Computed values

| formula | symmetry | system | experimental value | method | result |
|---|---|---|---|---|---|
| Zn3P2 | Pn-3m | at 4 GPa | Zn3P2 (tetragonal D5_9 type, P42/nmc) at ambient pressure: density 4.55 g/cm³ | GGA-PBE | a 5.614 Å; density ρ 4.845 g cm⁻³; average nearest-neighbour interatomic distance 2.431 Å |
| Co2B | I4/mcm | +1% biaxial strain in the (001) plane | unstrained Co2B (CuAl2 type, I4/mcm): a = 5.016, c = 4.22 Å (X-ray powder diffraction); unstrained Co2B (I4/mcm): density 8100 kg/m³ | LDA | a 4.919 Å; unit-cell parameter c 4.068 Å; density ρ 8.684 g cm⁻³; average nearest-neighbour interatomic distance 2.079 Å; shortest Co–neighbor distance in the first coordination shell 2.101 Å; maximum distance from Co to its first-shell neighbors 2.600 Å |
| trigonal Cd3Zn3S4Se2 | P3m1, trigonal | - | - | GGA-PBE | a 4.071 Å; unit-cell parameter c 20.20 Å; density ρ 4.694 g cm⁻³; average nearest-neighbour interatomic distance 2.452 Å |
| tetragonal SrPbTi2O6 | I-42m, tetragonal | - | - | GGA-PBEsol | a 5.519 Å; unit-cell parameter c 7.849 Å; density ρ 6.760 g cm⁻³; average nearest-neighbour interatomic distance 2.097 Å; shortest O–neighbor distance in the first coordination shell 1.959 Å; maximum distance from O to its first-shell neighbors 1.962 Å |